Simulation summary

compound; space group; system; theory; result; observed
wurtzite-derived Zn2PN3; -; -; optB86b-vdW; "density 5.34 g/cm3; formation energy with respect to competing phases -189 meV atom⁻¹"; -
Sn2Tl2Rb; #139; (114)-oriented surface; r²SCAN+rVV10; surface energy 0.52 J/m2; -
PtAs; P63/mmc; -; r2SCAN; volume 17.8 A^3/atom; -
RhFe6Si; #123; (210)-oriented surface; r2SCAN; surface energy 2.39 J/m2; -
Zn2CdMgO4; #31; -; r2SCAN; formation energy -1.82 eV per atom; -
ZrSe3; P21/m; -; HSE06; calculated E_gap 1.05 eV; optical gap 1.25 eV (ZrSe3 type)
Pb7Na; #225; -; r2SCAN; net magnetization 0.00 μB per atom; -
Ta2Se9; #2; -; strained cells' levels (r²SCAN, without spin-orbit coupling); deformation potential Ξ of the conduction band 1.5 eV; -